Calculated properties

LaZnAs2 in P4/nmm was studied in r2SCAN meta-GGA, where its L* value equals 65, its CIELAB a* equals -2, its colour coordinate b* equals -10 and its CIELAB chroma equals 11.
Ga4Pd2MgSr in R-3m was studied in r2SCAN meta-GGA, where its L* value equals 75, its CIELAB a* equals 5, its colour coordinate b* equals 9 and its CIELAB chroma equals 10.
Ir2NbMg2 in Cmmm was studied in r2SCAN meta-GGA, where its L* value equals 82, its CIELAB a* equals 0.00, its colour coordinate b* equals 0.00 and its CIELAB chroma equals 1.
Sn4Mg2Ca3 in C2/m was studied in r2SCAN meta-GGA, where its L* value equals 78, its CIELAB a* equals -1, its colour coordinate b* equals -1 and its CIELAB chroma equals 1.
Within r2SCAN meta-GGA, AgZn4Ga3 in C2/m is found to have a L* value of 92, a CIELAB a* of 1, a colour coordinate b* of 0.00 and a CIELAB chroma of 1.
Y3Pd4Al2 in C2/m was studied in r2SCAN meta-GGA, where its L* value equals 79, its CIELAB a* equals -1, its colour coordinate b* equals 15 and its CIELAB chroma equals 15.
Within r2SCAN meta-GGA, OsSm3 in Pnma is found to have a L* value of 79, a CIELAB a* of 0.00, a colour coordinate b* of -2 and a CIELAB chroma of 2.
Within r2SCAN meta-GGA, IrIn4S in Imma is found to have a L* value of 73, a CIELAB a* of -5, a colour coordinate b* of 2 and a CIELAB chroma of 6.